Calculations on MgHgGePbP<sub>4</sub> (I-4) with rSCAN yield a cell volume per atom of 24.5 A^3/atom.
Calculations on Al substituting for Sn (site 1 of 4) in Ba2Ga3Sn5 (C222) (1 in 15) with PBEsol yield a density of states N(E) averaged over approximately E<sub>F</sub> ± 0.4 eV of 0.457 states/eV per atom.
With HSE06, we obtain for a neutral copper vacancy (VCu) (4-fold site) in calcium lanthanum copper silicide Ca<sub>2</sub>LaCu<sub>4</sub>Si<sub>4</sub> (Immm) (33-atom host supercell) a density of states N(E) averaged over approximately E<sub>F</sub> ± 0.4 eV of 0.358 states/eV per atom.
With r²SCAN+rVV10, we obtain for the (010) surface of HfW2RuO8 (Cmm2) (6.9 Å film) an electron work function of 4.98 eV.
Calculations on a substitutional tellurium impurity at the selenium site (TeSe) (next to 2 Sn and 1 Ti) in titanium tin selenide TiSnSe<sub>4</sub> (P2/c) (12.5% Te doping) with HSE06+D3(BJ) yield a calculated largest spacing between adjacent energy levels near the Fermi level of 0.216 eV and a calculated E<sub>gap</sub> (HOMO-LUMO) of 0.216 eV.
Calculations on SnGe<sub>4</sub>Si<sub>9</sub> (R3m) with PBEsol yield a density of states N(E) averaged over approximately E<sub>F</sub> ± 0.4 eV of 0.100 states/eV per atom.
With r2SCAN, we obtain for the Pd-Ni-Au-In compound PdNiAuIn<sub>2</sub> (P3m1) a lattice parameter a of 4.371 Å, a lattice constant c of 5.434 Å, a ρ of 10.93 g/cm³, a mean nearest-neighbour distance of 2.643 Å and a shortest interatomic distance d<sub>min</sub> of 2.542 Å.
Calculations on a substitutional tantalum impurity at the zirconium site (TaZr) in HfZrSbAs (P6<sub>3</sub>mc) (1 of 8 replaced) with HSE06 yield a substitution energy of 2.08 eV.
Calculations on a Hf<sub>4</sub>CN(1 0 0) slab (I4<sub>1</sub>md) (film 11.3 angstroms in thickness) with PBEsol yield a surface energy of 2.46 J m⁻².
With r2SCAN, we obtain for Mg4Au6InHg (P2/m) a density of states N(E) averaged over approximately E<sub>F</sub> ± 0.4 eV of 0.244 states/eV per atom.
Calculations on neutral gallium on the indium site (GaIn) (site 1 of 2) in indium gallium aluminum nitride In<sub>2</sub>GaAl<sub>5</sub>N<sub>8</sub> (Cm) (vs. pure elements, 32 atoms/cell) with r2SCAN yield a formation energy E<sub>f</sub> of -1.44 eV.
Calculations on the (0 0 1) facet of La-Rh-Sn compound LaRhSn<sub>2</sub> (Cmcm) (film 6.9 angstroms in thickness) with HSE06 (remark: doubtful: it includes the strain energy of another functional's geometry) yield a surface energy of 1.05 J m⁻².
With revTPSS, we obtain for neutral interstitial carbon (C<sub>i</sub>) in chromium palladium antimonide Cr<sub>2</sub>Pd<sub>9</sub>Sb (P4/mmm) (24-atom host supercell) a density of states N(E) averaged over approximately E<sub>F</sub> ± 0.4 eV of 0.788 states/eV per atom, a DOS spin polarization near E<sub>F</sub> of 52.12 %, a total spin moment m<sub>s</sub> of the cell of 13.71 μB and a largest local spin magnetic moment μ<sub>spin</sub> of 3.321 μB.
Calculations on Sn<sub>2</sub>GeSiO<sub>8</sub> (Imm2) with DD-RSH-CAM yield a calculated largest spacing between adjacent energy levels near the Fermi level of 5.419 eV and a calculated E<sub>gap</sub> (HOMO-LUMO) of 5.419 eV.
Calculations on a neutral oxygen vacancy (VO) (site 1 of 2) in scandium iridium oxide Sc<sub>2</sub>IrO<sub>6</sub> (P4<sub>2</sub>/mnm) (vs. pure elements, 36 atoms/cell) with PBEsol yield a formation energy E<sub>f</sub> of 2.72 eV.
Calculations on a neutral magnesium vacancy (VMg) (site 1 of 2) in barium magnesium antimonide Ba<sub>2</sub>Mg<sub>2</sub>Sb<sub>3</sub> (P-1) (28-atom host supercell) with r2SCAN (remark: doubtful: the moment doesn't fit the electron count, so bands are partly filled on this k-mesh) yield a total spin moment m<sub>s</sub> of the cell of 1.061 μB and a largest local spin magnetic moment μ<sub>spin</sub> of 0.217 μB.
Calculations on the (1 0 0) facet of Yb-Au compound YbAu<sub>3</sub> (Pmmn) (film 4.9 angstroms in thickness) with BEEF-vdW (remark: doubtful: it includes the strain energy of another functional's geometry) yield a surface energy of 0.62 J m⁻².
Calculations on the (001) surface of AgAl (P21/m) (13.3 Å film) with r2SCAN yield a calculated bandgap energy of 0.00 eV.
With LDA, we obtain for a substitutional nitrogen impurity at the oxygen site (NO) in calcium zirconium oxide CaZrO<sub>3</sub> (R-3) (1 of 18 replaced) a total spin moment m<sub>s</sub> of the cell of 1 μB and a largest local spin magnetic moment μ<sub>spin</sub> of 0.841 μB.
With r²SCAN+D3(BJ)-ATM, we obtain for Nb<sub>4</sub>AlGeC<sub>2</sub> (P-6m2) a calculated bandgap energy of 0.00 eV.
Calculations on Sr2MoAlO6 (Fm-3m) with r2SCAN yield a density of states N(E) averaged over approximately E<sub>F</sub> ± 0.4 eV of 0.282 states/eV per atom, a DOS spin polarization near E<sub>F</sub> of 95.59 % and a largest local spin magnetic moment μ<sub>spin</sub> of 0.652 μB.
Calculations on the Ca-Pt-Sn compound CaPtSn (P-62m) with PET-OMat-S (machine-learned potential) (remark: without LO-TO splitting) yield a top zone-centre optical mode of 205 cm-1.
With HISS, we obtain for the (11-20) surface of NaCuBrI (P3m1) (8.7 Å film) (remark: doubtful: it includes the strain energy of another functional's geometry) a surface energy of 0.10 J m⁻².
With r2SCAN, we obtain for the (1 1 1) facet of Cu-Sn compound CuSn<sub>2</sub> (Fm-3m) (film 7.4 angstroms in thickness) (remark: doubtful) a density of states N(E) averaged over approximately E<sub>F</sub> ± 0.2 eV of 0.356 states/eV per atom.